Task: estimate the r²SCAN result for K3H5P4O14 in C2/c.
Answer: nearest neighbours (H–O) 1.01 Å, nearest neighbours (P–O) 1.48 Å and nearest neighbours (K–O) 2.67 Å

Q: What does r2SCAN+rVV10 give for Rb3La2SmTe6 in C2/m?
A: The nearest neighbours (Sm–Te) is 3.16 Å, the nearest neighbours (La–Te) is 3.24 Å and the nearest neighbours (Rb–Te) is 3.62 Å.

Q: What does r²SCAN give for U3Pt4 in R-3?
A: The nearest neighbours (Pt–Pt) is 2.85 Å and the nearest neighbours (U–Pt) is 2.85 Å.

Task: estimate the r²SCAN result for FeNi8Pt2 in C2/m.
Answer: nearest neighbours (Ni–Ni) 2.45 Å, nearest neighbours (Fe–Ni) 2.47 Å and nearest neighbours (Ni–Pt) 2.51 Å

Task: estimate the r²SCAN result for Sc5Ru4Pd in P4/mmm.
Answer: nearest neighbours (Sc–Ru) 2.71 Å and nearest neighbours (Sc–Pd) 2.85 Å

Q: What does r²SCAN give for Zr2V3Si in P6_3/mmc?
A: The nearest neighbours (V–V) is 2.50 Å, the nearest neighbours (V–Si) is 2.65 Å and the nearest neighbours (Zr–V) is 2.99 Å.

Task: estimate the r2SCAN+rVV10 result for CsMgAs in P4/nmm.
Answer: nearest neighbours (Mg–As) 2.72 Å and nearest neighbours (Cs–As) 3.65 Å

Q: What does r2SCAN+rVV10 give for La8BiSb5 in I-4?
A: The nearest neighbours (La–Sb) is 3.21 Å and the nearest neighbours (La–Bi) is 3.28 Å.